PBE run on Pd2GeSi (Pmn21) finished: formation energy = -0.49 eV/atom
rSCAN run on Nb₄Zr₂CaSrO₁₆ (C2) finished: computed band gap = 3.57 eV
SevenNet-l3i5+D3(BJ) (machine-learned potential) run on Ni₂ScLuSb₂ (R3m) (remark: without LO-TO splitting) finished: highest zone-center phonon = 231 cm-1
rev-vdW-DF2 run on ordered MoS₀.₅Se₁.₅ (P1̄), neutral interstitial molybdenum, 24-atom cell (remark: doubtful: the moment doesn't fit the electron count, so bands are partly filled on this k-mesh) finished: net spin moment of the cell = 3.727 μB, largest spin moment on one atom = 2.187 μB